Computed values

With ωB97M-V/SMD//B3LYP-D4, we obtain for Ge-O bond cleavage in GeH3-OH by HF in aqueous solution (3 further explicit waters, etchant at 1 mol/L, associative path) (remark: this method missed its lab check) an E_elec(RC) rel. to isolated reactants of -23.8 kJ mol⁻¹, a ΔE_el(separated reactants → TS1, Ge–F formation + 2 H transfers) of 15.6 kJ mol⁻¹, an electronic energy of the first intermediate (adduct) relative to the separated reactants of 15.0 kJ mol⁻¹, a ΔE(TS2, 2 H transfers) relative to separated reactants of 15.1 kJ mol⁻¹, an electronic energy ΔE of intermediate 2 (adduct) referenced to the free reactants of -42.8 kJ mol⁻¹ and an electronic energy change from the isolated reactants to the product complex of -42.5 kJ mol⁻¹.
Calculations on a Sc(Si) center in β-Si3N4 (space group P63/m, hexagonal) (charge -1, no free-carrier scattering, 1e20 defects/cm³) with r2SCAN + T-matrix and Boltzmann transport (remark: this method missed its lab check on dopants that give free carriers; the defect's scattering is probably a little low; this method makes the pure crystal's conductivity far too high) yield an in-plane (⊥ c) lattice thermal conductivity at 300 K of 63.7 W/mK and a lattice contribution to the thermal conductivity in the c direction at 300 K of 115 W/mK.